With DFT (r2SCAN), we obtain for one impact of a neutral 5 eV F atom on surface-fluorinated monoclinic HfO2(-111) (F areal density 18.3 nm⁻²) (incident along the normal, aimed at a point 0.1 Å from the highest Hf atom, on a line that passes 0.54 Å from F 1.8 Å above the top and 0.10 Å from Hf at the top, slab at 0 K, at the moment of the greatest force on the projectile) (remark: not checked against measurements; one trajectory, not a mean) a relative potential energy (reference: substrate at rest, projectile far from the surface) of 2.34 eV.
With RPBE on r2SCAN geometries, we obtain for one impact of a neutral 25 eV Ar atom on partially F-substituted H–Si(111), one H per top Si atom before 7.8 H→F exchanges per nm² (incident along the normal, on a line that passes 1.72 Å from F 1.6 Å above the top and 1.72 Å from Si at the top, slab at 0 K, at the moment of the greatest force on the projectile) (remark: not checked against measurements; one trajectory, not a mean) a relative potential energy (reference: substrate at rest, projectile far from the surface) of 14.43 eV.